amorphous-phase InGaZnO4, O atom (bonded to 1 In and 2 Ga at 1.88 to 2.21 Å), sample 2, generated by quenching, no defect introduced | HSE06 on r2SCAN geometries (remark: such values missed their lab check; a learned potential made the glass) | ¹⁷O quadrupolar coupling constant C_Q 3.30 MHz
In-Ga-Zn oxide (amorphous, 1:3:6 metal atomic ratio), O atom (bonded to 1 In and 2 Zn at 1.97 to 2.11 Å), sample 3, generated by quenching, no defect introduced | HSE06 on r2SCAN geometries (remark: such values missed their lab check; a learned potential made the glass) | ¹⁷O quadrupolar coupling constant C_Q 4.80 MHz
In-Ga-Zn oxide (amorphous, 1:3:2 metal atomic ratio), O atom (bonded to 3 Ga; 3.89 Å from the defect) at interstitial H (charge -1; as H on metal; nearest metals Zn at 1.7 Å, Zn at 1.7 Å, Ga at 2.8 Å, Ga at 3.0 Å and Ga at 3.4 Å) | HSE06 on r2SCAN geometries (remark: such values missed their lab check; a learned potential made the glass; usually not the lowest form at this charge) | ¹⁷O quadrupolar coupling constant C_Q 5.81 MHz